First-principles data

Q: What does DFT (PBEsol) give for the (110) surface of diamond-cubic Ge in Fd-3m (8.0 Å film, hydrogen-capped)?
A: The computed band gap is 0.90 eV.

Task: estimate the DFT (PBEsol) result for the (100) surface of FeCoPt in Imm2 (5.3 Å film).
Answer: density of states within about 0.2 eV of the Fermi level 1.088 states/eV per atom, spin polarisation near the Fermi level -63.35 % and largest spin moment on one atom 3.026 μB